DFT results

CH₃CH(CH₃)OH* → CH₃CH(CH₃)O* + H* on Ru(0001) precovered with 1.3 cod nm⁻², 1.59 nm² cell, cod: 1,5-cyclooctadiene by RPBE//rev-vdW-DF2 (remark: any barrier to entering the layer is left out) -> transition-state energy relative to the gas-phase reactant 0.87 eV
chlorinated α-Al2O3(0001), with 5.1 terminal Cl and 5.1 bridging OH per nm², reaction O-H* + Zr(NMe2)4 → O-Zr(NMe2)3* + HNMe2 (first ligand exchange), 1.37 nm² cell by transition-state theory on RPBE//r2SCAN+rVV10 (remark: r2SCAN+rVV10 missed its lab check on barriers; a higher saddle may lie on the way; a lower path may exist) -> log₁₀ of the first-order rate constant for crossing the barrier from an intermediate, in s⁻¹, at 100 °C -54.7, log₁₀ of the first-order rate constant for crossing the barrier from an intermediate, in s⁻¹, at 200 °C -40.4, log₁₀ of the first-order rate constant for crossing the barrier from an intermediate, in s⁻¹, at 300 °C -31.1, log₁₀ of the first-order rate constant for crossing the barrier from an intermediate, in s⁻¹, at 400 °C -24.6